Simulation summary

formula	space group	system	method	remark	result	lab value
GaIn2Se3	C2/m	-1.5% biaxial strain in the (001) plane	PBE+D3(BJ)	-	computed band-gap energy 0.92 eV	-
NiRuGe4	R-3m	-	r2SCAN	-	average DOS within approximately ±0.2 eV of the Fermi level 0.436 states/eV per atom	-
SnPbO2Se	I4mm	-	PBE+D3(BJ)	-	computed band-gap energy 0.00 eV	-
Ti2Mo5CrN8	P3m1	-	PET-OMat-S (machine-learned potential)	without LO-TO splitting	ω_max(Γ) 627 1/cm	-
ZrOHCl	Pmm2	+1.6% biaxial strain in the (001) plane, other dimensions held	SCAN	-	average DOS within approximately ±0.2 eV of the Fermi level 0.505 states/eV per atom; avg. Fermi velocity v_F 2.173 10⁵ m/s	-
PbBaF4	P4/nmm	-	HSE06@PBE	-	computed band-gap energy 5.17 eV	-
Al4YN5	R-3m	-	r2SCAN	-	conduction-band effective mass 0.52 mₑ	-
AlSnCuAs2	Pmmm	-	PBE	-	ΔH_f 0.19 eV/atom	-
Ga2Na2S3Se	Pm	-	PET-MAD-S 1.6 (machine-learned potential)	doubtful: it relaxed to a cell whose proportions differ from the given one's by over 8%	volume 21.7 Å3/atom	-
SnP2S6	-	sheet, +4% biaxial strain in its plane	SevenNet-l3i5 (machine-learned potential)	-	E(ε) − E(0) 13.51 meV per atom; average in-plane stress (tensile positive) 1.345 N/m	-
InGa2N3	P-3m1	-	GW (G0W0 from LDA)	-	computed E_g (direct) 1.862 eV	-
rock-salt MgSe	Fm-3m	-	PBEsol	-	Poisson's ratio (Hill) 0.222; longitudinal acoustic velocity (polycrystalline average) 5.428 km/s; polycrystalline shear wave velocity 3.245 km/s; Debye temperature from elastic wave velocities 392.4 K	-
Mn3CaTe4	P-3m1	-	LDA	not the ground state	magnetic moment 1.55 Bohr magnetons per atom	-
wurtzite indium monoarsenide	-	-1.2% biaxial strain in the (11-20) plane	LDA	-	cell parameter a 4.231 Å; c lattice constant 6.917 Å; mass density 5.811 g/cm3; average nearest-neighbor distance 2.597 Å; minimum distance from In to its nearest neighbors 2.597 Å; distance from indium to the furthest atom in its first coordination sphere 2.605 Å	unstrained InAs (cubic, F-43m): density 5.667 g/cm³ (300 K); unstrained InAs (wurtzite, P63mc): a = 4.274 Å
IrTi3Si4	Pm	-1.5% uniaxial strain along [100]	r²SCAN+D3(BJ)-ATM	-	average DOS within approximately ±0.2 eV of the Fermi level 0.525 states/eV per atom; E(ε) − E(0) 2.488 meV per atom; σ (uniaxial, tension positive) -3.651 GPa	-
Ti3SrBa2O9	Amm2	-	PBE	-	conduction-band effective mass 0.82 mₑ	-
Ti2ZrWSi8	Amm2	on the lattice of HfZrTi2Si8	LDA	-	average DOS within approximately ±0.4 eV of the Fermi level 0.434 states/eV per atom	-
Zn2Hg2CdS5	Imm2	-1.5% biaxial strain in the (010) plane	r2SCAN	-	cell parameter a 3.942 Å; lattice parameter b 20.62 Å; c lattice constant 5.589 Å; mass density 5.882 g/cm3; average nearest-neighbor distance 2.405 Å; minimum distance from Hg to its nearest neighbors 2.536 Å	-
ZnMgSi2O6	Cm	-	PBEsol	doubtful	m_h* (harmonic average over directions) 1.959 mₑ	-
Al12WNbTa2	Pmmm	at 10 GPa	PBEsol	-	volume 14.5 Å3/atom	-
Zn2Cd3MgS6	P3m1	-	HSE06@PBE	-	computed E_g (direct) 2.396 eV	-
rhombohedral double perovskite TaBiBa2O6	-	+2% uniaxial strain along [0001]	PET-OMat-S (machine-learned potential)	-	volume 16.4 Å3/atom	-
AgSbTe2	P42/mmc	-	r²SCAN+rVV10	doubtful: it includes the strain energy of another functional's geometry	relative energy E_rel (reference: P4/mmm structure) 93.83 meV per atom	-
Bi3Sb	Cm	-	AM05	-	volume 34.2 Å3/atom	-
CrPtO2	C2/m	-	WC	-	average DOS within approximately ±0.4 eV of the Fermi level 0.181 states/eV per atom; maximum local spin moment 2.373 μB	-
IrPtSi2	P21/m	+1.5% biaxial strain in the (001) plane, other dimensions held	revTPSS	-	average DOS within approximately ±0.2 eV of the Fermi level 0.143 states/eV per atom	-
clinocervantite (antimony dioxide)	-	+3% uniaxial strain along [100]	PBE+D4	-	E(ε) − E(0) 7.016 meV per atom; σ (uniaxial, tension positive) 5.551 GPa	-
Cr2FeCoO6	R3	-1% biaxial strain in the (11-20) plane	PBEsol	-	volume 9.2 Å3/atom	-
IrFe2OsTa4	R-3m	-2.4% uniaxial strain along [0001]	r2SCAN	-	magnetic moment 0.50 Bohr magnetons per atom	-
γ-phosphorus(V) nitride	-	at 6 GPa	revTPSS	-	computed band-gap energy 2.83 eV	P3N5 (amorphous): optical gap 5.1 eV (film, approximate value)
Heusler Co2FeGe	Fm-3m	-	PBE	-	volume 11.9 Å3/atom	-
Sc2Ge2Te5	P-3m1	+0.8% biaxial strain in the (0001) plane	HSE06	-	computed E_g (direct) 1.061 eV	-